DFT results

| Crystal | Space group | Functional | VB1–VB2 splitting [eV] |
|---|---|---|---|
| monoclinic K5Y2Si4O13F | P21/m, monoclinic | DFT-r2SCAN | 0.01 |
| tetragonal CsNaS | P4/nmm, tetragonal | r2SCAN+rVV10 | 0.00 |
| monoclinic K2SnSbH | P21/m, monoclinic | r2SCAN+rVV10 | 1.03 |
| tetragonal RbNa(SH)2 | I4/m, tetragonal | DFT-r2SCAN | 0.18 |